Calculated properties

Cu5Sn (Cmmm)
functional: DFT-r2SCAN
L* (CIELAB colour): 82
CIELAB a*: 9
colour coordinate b*: 7
chroma in the CIE L*a*b* colour space: 12

Au2SiTe4 (I-42m, no. 121)
functional: r²SCAN+rVV10
L* (CIELAB colour): 54
CIELAB a*: 9
colour coordinate b*: -9
chroma in the CIE L*a*b* colour space: 13

Ni2PtCu (I4/mmm, no. 139)
functional: DFT-r2SCAN
L* (CIELAB colour): 85
CIELAB a*: 0.00
colour coordinate b*: 4
chroma in the CIE L*a*b* colour space: 4

CuZnP (P3m1, no. 156)
functional: DFT-r2SCAN
L* (CIELAB colour): 72
CIELAB a*: 0.00
colour coordinate b*: -1
chroma in the CIE L*a*b* colour space: 1

PtRh5Se8 (F-43m, no. 216)
functional: DFT-r2SCAN
L* (CIELAB colour): 75
CIELAB a*: -2
colour coordinate b*: 3
chroma in the CIE L*a*b* colour space: 3

SrAg3O4 (Pm-3n)
functional: DFT-r2SCAN
L* (CIELAB colour): 54
CIELAB a*: 3
colour coordinate b*: -7
chroma in the CIE L*a*b* colour space: 8

TaMoRhPt (Pmmm, no. 47)
functional: DFT-r2SCAN
L* (CIELAB colour): 83
CIELAB a*: -3
colour coordinate b*: 1
chroma in the CIE L*a*b* colour space: 3

Ni3RhGe2 (Pmc21, no. 26)
functional: DFT-r2SCAN
L* (CIELAB colour): 78
CIELAB a*: 0.00
colour coordinate b*: 3
chroma in the CIE L*a*b* colour space: 3

SrCaCuSi3 (Fmmm, no. 69)
functional: DFT-r2SCAN
L* (CIELAB colour): 69
CIELAB a*: 1
colour coordinate b*: -3
chroma in the CIE L*a*b* colour space: 3

SrCoZnP (P4/nmm, no. 129)
functional: r²SCAN+rVV10
L* (CIELAB colour): 78
CIELAB a*: 5
colour coordinate b*: 4
chroma in the CIE L*a*b* colour space: 7

Sc2MgRh4Al (P4/mmm, no. 123)
functional: DFT-r2SCAN
L* (CIELAB colour): 75
CIELAB a*: 12
colour coordinate b*: 7
chroma in the CIE L*a*b* colour space: 14

MgBi2 (I4/mmm, no. 139)
functional: r²SCAN+rVV10
L* (CIELAB colour): 85
CIELAB a*: 3
colour coordinate b*: 5
chroma in the CIE L*a*b* colour space: 5

YPd3Sn2 (P63/mmc, no. 194)
functional: DFT-r2SCAN
L* (CIELAB colour): 76
CIELAB a*: 1
colour coordinate b*: 6
chroma in the CIE L*a*b* colour space: 7

Nb4VMo (P-3m1, no. 164)
functional: DFT-r2SCAN
L* (CIELAB colour): 82
CIELAB a*: 0.00
colour coordinate b*: 2
chroma in the CIE L*a*b* colour space: 2

Pd2AsO6 (P42/mnm, no. 136)
functional: DFT-r2SCAN
L* (CIELAB colour): 59
CIELAB a*: -5
colour coordinate b*: -5
chroma in the CIE L*a*b* colour space: 7

ScPd2Sb (Fm-3m, no. 225)
functional: DFT-r2SCAN
L* (CIELAB colour): 77
CIELAB a*: 3
colour coordinate b*: 17
chroma in the CIE L*a*b* colour space: 17